| crystal | case | method | remark | result |
|---|---|---|---|---|
| otherwise clean (10-10) surface of β-Si3N4 at an adsorbed HCl coverage of 4.5 nm⁻² | reaction HCl(g) → HCl(surface, split or whole), 1.32 nm² cell | RPBE//r²SCAN+rVV10 | not checked against measurements; a rebuilt layer, which a real surface needn't reach | mean reaction energy between zero coverage and this coverage -3.17 eV; avg. reaction energy, initial coverage 3.0 nm⁻², final coverage as stated -2.24 eV |
| Si(100)-p(2×2) + 3.4 HF/nm², adsorbed on the bare buckled-dimer surface | reaction HF(g) → HF(surface, split or whole), 1.18 nm² cell | (RPA+rSE)@PBEsol//r²SCAN+rVV10 | r2SCAN+rVV10 missed its lab check on metals | mean reaction energy between zero coverage and this coverage -3.19 eV |
| hydroxylated bixbyite In2O3(111) (3.4 bridging OH nm⁻²) after exchange of 2.3 OH nm⁻² for F | reaction OH(surface) + 1/2 F2(g) → F(surface) + 1/2 O2(g) + 1/2 H2(g), 1.78 nm² cell | r²SCAN+rVV10 | not checked against measurements | mean reaction energy between zero coverage and this coverage -0.69 eV |
| hydroxylated monoclinic HfO2(001), with 7.6 bridging OH per nm², after replacing 7.6 OH per nm² by Cl | reaction OH(surface) + HCl(g) → Cl(surface) + H2O(g), 1.05 nm² cell | rev-vdW-DF2//r²SCAN+rVV10 | not checked against measurements | mean reaction energy between zero coverage and this coverage 0.15 eV; avg. reaction energy, initial coverage 5.7 nm⁻², final coverage as stated 0.39 eV |
| initially clean anatase TiO2(101) after adsorption of 5.2 HF/nm² | reaction HF(g) → HF(surface, split or whole), 1.16 nm² cell | HSE06//r²SCAN+rVV10 | not checked against measurements | mean reaction energy between zero coverage and this coverage -1.17 eV; avg. reaction energy, initial coverage 3.4 nm⁻², final coverage as stated -1.24 eV |
| Br adsorbed on clean Cu(100), coverage 3.9 nm⁻² | reaction Br(g) → Br(surface), 1.01 nm² cell | rev-vdW-DF2//r²SCAN+rVV10 | r2SCAN+rVV10 missed its lab check | mean reaction energy between zero coverage and this coverage -3.26 eV |
| AlN(10-10), with one NH2 on each top Al and one H on each top N, after replacing 2.2 NH2 per nm² by Cl | reaction NH2(surface) + HCl(g) → Cl(surface) + NH3(g), 0.93 nm² cell | RPBE//r²SCAN+rVV10 | not checked against measurements | mean reaction energy between zero coverage and this coverage -0.98 eV; avg. reaction energy, initial coverage 1.1 nm⁻², final coverage as stated -0.98 eV |
| rearranged form of bare C54-TiSi2(001), after adsorbing 3.8 Cl per nm² | reaction 1/2 Cl2(g) → Cl(surface), 1.57 nm² cell | rev-vdW-DF2//r²SCAN+rVV10 | not checked against measurements; a rebuilt layer, which a real surface needn't reach | mean reaction energy between zero coverage and this coverage -2.68 eV; avg. reaction energy, initial coverage 0.6 nm⁻², final coverage as stated -2.69 eV |